DFT results

| compound | space group | case | method | remark | result |
|---|---|---|---|---|---|
| tetragonal SrScAs | P4/nmm | (101)-oriented surface, 11.6 Å film | DFT (PBEsol) | - | density of states within about 0.2 eV of the Fermi level 0.900 states/eV per atom |
| rhombohedral In5Al2N3As4 | R3m | - | r2SCAN+D4 | - | formation energy -0.17 eV per atom |
| AuAlS2 | P2/c | (110) surface, 6.3 Å film | HISS | - | theoretical band gap 4.08 eV |
| Ti2CSi MAX phase | - | neutral native C interstitial, 32-atom cell, from the pure elements | optB88-vdW | doubtful: it includes the strain energy of another functional's geometry | formation energy 0.73 eV |
| tetragonal Sr2Cu3NiAs4 | P-4m2 | neutral As vacancy (site 2 of 3), 30-atom cell, from the pure elements | SevenNet-0 (machine-learned potential) | - | formation energy 0.48 eV |
| monoclinic TaSnSe4 | C2/m | two-dimensional structure, 2 layers | rVV10 | - | theoretical band gap 0.00 eV |
| tetragonal MgZrAg | P4/nmm | (110)-oriented surface, 11.6 Å film | r2SCAN+SOC | - | density of states within about 0.2 eV of the Fermi level 0.714 states/eV per atom |
| orthorhombic Na2AuCoO4 | Amm2 | - | r2SCAN+rVV10 | not the ground state | net magnetic moment 0.25 μB per atom |
| hexagonal ZrNiGa | P-62m | - | DFT (PBEsol) | - | density of states within about 0.2 eV of the Fermi level 0.399 states/eV per atom |
| tetragonal HfZr4C4 | I4/m | (101)-oriented surface, 11.8 Å film | DFT (r2SCAN) | - | mean distance to the nearest neighbour 2.206 Å; distance between the film's outermost nuclei 10.75 Å; shortest distance between two atoms 2.113 Å |
| Ca2IrRhZn4 | Amm2 | - | optB88-vdW | - | density of states within about 0.4 eV of the Fermi level 0.437 states/eV per atom |
| tetragonal IrCu2Al9 | P4/mmm | neutral Ir vacancy, 48-atom cell | optB88-vdW | - | density of states within about 0.4 eV of the Fermi level 0.336 states/eV per atom |
| hexagonal Ca3Sn | P6_3/mmc | (10-11)-oriented surface, 8.2 Å film | DFT (PBEsol) | - | density of states within about 0.2 eV of the Fermi level 1.023 states/eV per atom |
| HfZrVS6 | R3 | - | HISS | - | largest spin moment on one atom 1.064 μB |
| triclinic Pd5S2 | P-1 | neutral Pd vacancy (4-fold site), 28-atom cell | MS-B86bl | - | density of states within about 0.4 eV of the Fermi level 0.587 states/eV per atom |
| Ga6P3As2Sb | Pm | neutral Ga vacancy (site 1 of 6), 24-atom cell | DSH | - | theoretical gap between filled and empty levels 0.000 eV |